DFT results

- clean platinum (111) surface, reaction Hf(NMe2)4 → C8H23HfN4* + H* (by C-H scission; Hf(NMe2)4 = tetrakis(dimethylamido)hafnium) at a full inhibitor layer of acetylacetone (enol) (bound by Hacac → C5H7O2* + ½ H2; 2.4 per nm²), less one molecule per cell,, 1.67 nm² cell, gas at 10 Pa: transition-state theory on r²SCAN+rVV10 (remark: not checked against measurements; assumes that the H is carried off; with estimated vibrations) log10 of the net rate per site in s⁻¹, ignoring competing reactions (150 °C) 4.1, log10 of the net rate per site in s⁻¹, ignoring competing reactions (250 °C) 3.2, log10 of the net rate per site in s⁻¹, ignoring competing reactions (350 °C) 1.8
- CuLa₂Ge₆ (#38), r2SCAN structure, axes b < a < c: r²SCAN + Boltzmann transport with a constant mean free path (remark: not checked against measurements) transverse orbital magnetoresistance Δρ/ρ (averaged over three axes, with field times mean free path at 100 T nm) 3.8 %, transverse orbital magnetoresistance Δρ/ρ (averaged over three axes, with field times mean free path at 1000 T nm) 95 %, longitudinal orbital magnetoresistance Δρ/ρ (averaged over three axes, with field times mean free path at 100 T nm) 1.5 %, longitudinal orbital magnetoresistance Δρ/ρ (averaged over three axes, with field times mean free path at 1000 T nm) 19 %
- free-standing HfO₂ slab (parent phase: monoclinic P21/c, orientation: (100), cation layers: 6), 2×1 cell, bare: r²SCAN+rVV10 (remark: not checked against measurements) effective coordination number in cation layer 1 (counted from the surface, mean of both faces) 5.3, effective coordination number in cation layer 2 (counted from the surface, mean of both faces) 6.7, effective coordination number in cation layer 3 (counted from the surface, mean of both faces) 6.8
- C at the symmetric tilt GB in hcp Ru with boundary plane (10-13) and tilt axis [1-210], interstitial, 4.5 solute atoms per nm²: LAK + Landauer transport (remark: the same calculation in r2SCAN missed its lab check on pure metals' clean boundaries; may not be converged) specific resistance added to the clean boundary's 0.070 fΩ m², specific resistance 0.389 fΩ m², mean electron reflection probability 40.7 %, Landauer conductance per area 1.046 ×10¹⁵ S/m²
- an isolated pair of neutral C and Ar atoms, lowest electronic state found, classical scattering by the repulsive part of the potential, by centre-of-mass energy: scalar-relativistic ωB97M-V (remark: not checked against measurements) momentum-transfer cross section (at 100 eV) 2.07 Å², momentum-transfer cross section (at 300 eV) 1.11 Å², momentum-transfer cross section (at 1000 eV) 0.440 Å², momentum-transfer cross section (at 3000 eV) 0.168 Å²
- reactant complex of the gas-phase ligand exchange Al(CH3CH(CH3)O)(CH3)2 + Zn(C2H5)2 → Al(CH3CH(CH3)O)(C2H5)(CH3) + Zn(C2H5)(CH3), singlet: ωB97X-D3(BJ) Zn-C distance (bond that the reaction forms) 3.85 Å, Zn-C Mayer bond order (bond that the reaction forms) 0.00
- the aqueous cleavage of the Si-N bond of Si(NH2)2(OH)-NHSiH3 (a cluster model of silicon nitride) by H2O2 (keeping its O-O bond), 3 further explicit waters, etchant at 1 mol/L, associative path: ωB97M-V/C-PCM//B3LYP-D4 (remark: this method missed its lab check) Gibbs energy of the fourth transition state relative to the separated reactants (Si-N breaks, 25 °C) 40.0 kJ/mol, Gibbs energy of the product complex relative to the separated reactants (25 °C) -32.8 kJ/mol
- TaSi2 (P6422), (11-21) surface, outer planes as cut: Si/TaSi/TaSi2/TaSi at depths of 0.0/0.1/0.4/0.8 Å: rev-vdW-DF2 (remark: not checked against measurements) work function 4.59 eV; vs experiment: TaSi2 (P6222): work function = 4.71 eV (298 K)
- W(110) with one in four surface atoms substituted by Pt: r²SCAN+rVV10 (remark: the added element's arrangement is assumed) work function 4.91 eV
- aqueous-phase [ZrCl₃(OH)₂(H₂O)]−, octahedral, singlet: ωB97M-V/SMD//B3LYP-D4 with no outer waters lowest Wiberg bond order from Zr to Cl 0.59, highest Wiberg bond order from Zr to Cl 0.64, lowest Wiberg bond order from Zr to hydroxide 0.89, highest Wiberg bond order from Zr to hydroxide 0.97, Wiberg bond order from Zr to water 0.27
- a (001) superlattice of perovskite SrTiO3 and CaZrO3, 1 and 1 cation planes in turn, stress-free, space group Pc, pseudocubic axes a ≤ b: DFT (PBEsol) (remark: not checked against measurements) lattice constant a 3.964 Å, lattice constant b 3.964 Å, lattice constant c 3.946 Å, volume per formula unit 62.00 Å³, mean bond angle at the anions that join octahedra 154.6 degrees, largest deviation of a cell angle from 90° 0.7 degrees
- diamond cubic Si (Fd-3m), Sc on Si's site, charge +1, Sc relaxed off the site, no free-carrier scattering, 1e20 defects/cm³: HSE06 (partly with r²SCAN force constants) + T-matrix and Boltzmann transport (remark: the same calculation in r2SCAN missed its lab check on dopants that give free carriers; rough, as its electronic state depends on the k-points; rough, as it relaxed to another structure than r2SCAN's; that move may be an artifact of one k-point; rough, as its distortion may be an artifact of one k-point) lattice thermal conductivity at 300 K (with only the defect's mass change) 151 W/(m K), lattice thermal conductivity at 300 K (with only the defect's force-constant change) 55.1 W/(m K)